Calculated properties

a free-standing (111) film of 6 cation layers cut from polar orthorhombic (Pca21) Hf0.5Zr0.5O2, polar axis c, Hf and Zr in alternate planes, with 1 × (OH⁻ added on the positive face and H⁺ added on the negative face), doped with 1 Sr for Hf and 1 O vacancy per 45 Å² cell, dopants in the middle layers by one-shot HSE06 on r2SCAN+rVV10 orbitals and geometries (remark: not checked against measurements; the doped film is only metastable; includes a rearrangement of a face) => E_sol vs. SrO (rock salt, consumed) and HfO2 (monoclinic, released) 0.995 eV per Sr